Calculated properties

formula; space group; system; functional; remark; result
orthorhombic Ga4NAs3; No. 25; -; r2SCAN+SOC; -; average volume per atom 19.4 Å^3/atom
CsHO; Cmc21; -3% biaxial strain in the (001) plane; PBEsol; without LO-TO splitting; ω_max(Γ) 3313 cm⁻¹
CrFeCoGaC; Pmmm; -; HSE06; -; "N(E) within ~0.4 eV of EF 0.333 states/eV per atom; spin polarisation near the Fermi level -1.12 %; largest local magnetic moment (spin contribution) 2.633 μB"
tetragonal Sr2CaAg3 intermetallic; No. 123; -; r2SCAN; -; "N(E) within ~0.2 eV of EF 0.738 states/eV per atom; direction-averaged Drude plasma frequency 5.284 eV; basal-plane Drude plasma energy ħω_p 5.436 eV; intraband plasma frequency ωp (E ∥ c) 4.967 eV; ⟨ρλ⟩ (orientational average) 11.75 10⁻¹⁶ Ω m²; basal-plane ρλ 11.10 10⁻¹⁶ Ω m²"